When nickelic oxide (R3̄, no. 148) is calculated with HSE06, the calculated least direct gap is 2.52 eV and the density is 6.09 g/cm³. As measured, Ni2O3 (phase not stated) has a density of 4.83 g/cm³.
When Cd₃O(OH)₄ (P3̄m1, no. 164) is calculated with HSE06, the calculated least direct gap is 2.43 eV.
When potassium trichloride (P2/m, no. 10) is calculated with HSE06, the calculated least direct gap is 3.21 eV.
When K₂RuTaO₆ (Fm3̄m, no. 225) is calculated with HSE06, the calculated least direct gap is 1.29 eV and the density is 6.27 g/cm³.